compound; space group; system; method; result
cubic perovskite CsCaCl3; -; -; r²SCAN; static permittivity 9
tetragonal Ni3Be2Si4; I-4m2, #119; -; r²SCAN; "density 4.65 g/cm³; cohesive energy 4.79 eV/atom; states at Fermi level 0.319 per eV per atom"
hexagonal LiAuGa; P6_3/mmc, #194; -; r²SCAN; energy of formation -0.5 eV/atom
Li2MgH4; Fd-3m; -; HSE06; calculated band gap 4.9 eV
Cs2GeAs2; Ibam; temperature: 300; Boltzmann equation in PET-OMAD, on a structure that the potential relaxed and DFT didn't; "mean lattice thermal conductivity at 300 K by the Boltzmann equation in a learned potential 0.64 W/(m K); lattice thermal conductivity in its best direction at 300 K by the Boltzmann equation in a learned potential 1.19 W/(m K); lattice thermal conductivity in its worst direction at 300 K by the Boltzmann equation in a learned potential 0.28 W/(m K); ratio of the best direction's lattice thermal conductivity to the worst's at 300 K by the Boltzmann equation in a learned potential 4.19; mean lattice thermal conductivity with one isotope of each element at 300 K by the Boltzmann equation in a learned potential 0.65 W/(m K); mean width of the phonons, as a share of their frequency, at 300 K by the Boltzmann equation in a learned potential 5.0 %"
cubic Ba2TiSnO6; Fm-3m, #225; temperature: 600, bands: hse06, carriers: electrons, doping: 21; r²SCAN's bands fitted to HSE06's (with spin-orbit coupling); band gap of the bands used, in HSE06 with spin-orbit coupling 4.48 eV
PbCr2S4; P2/m; -; r²SCAN+rVV10; calculated least direct gap 0.64 eV
rhombohedral Hf4Sn2B2C; R-3m, #166; -; r²SCAN; "density 11.52 g/cm³; energy above competing phases 16 meV/atom; cohesive energy 6.58 eV/atom; states at Fermi level 0.34 per eV per atom"